Simulation summary

We ran PW91 on C3Hf2Ti in #71 and found that its density of states N(E) averaged over approximately EF ± 0.2 eV is 0.144 states/eV per atom.
When As2Pd2Sr in #139 is calculated with r2SCAN, the density of states N(E) averaged over approximately EF ± 0.2 eV is 0.368 states/eV per atom.
When Al6MoTi in #12 is calculated with rev-vdW-DF2, the density of states N(E) averaged over approximately EF ± 0.2 eV is 0.243 states/eV per atom.
When CNTi2 in #123 is calculated with optB88-vdW, the density of states N(E) averaged over approximately EF ± 0.2 eV is 0.326 states/eV per atom and the Fermi velocity averaged over the Fermi surface is 5.815 10⁵ m/s.